With r2SCAN+rVV10, we obtain for Ba(PF6)2 (space group P-4m2) an energy cost of exfoliation per unit area (ΔE_exf) of 9.2 meV Å⁻², a per-atom exfoliation energy of 21 meV/atom, a single-layer ionization energy (IE) of 10.92 eV and an E_vac − E_CBM (monolayer) of 2.06 eV. With r2SCAN+rVV10, we obtain for NiIr2Se5 (space group Cmcm) an energy cost of exfoliation per unit area (ΔE_exf) of 21.8 meV Å⁻², a per-atom exfoliation energy of 75 meV/atom, a N(EF) of the monolayer of 0.43 per eV per atom, a monolayer work function of 5.09 eV and a monolayer thickness excluding van der Waals radii of 3.99 angstrom.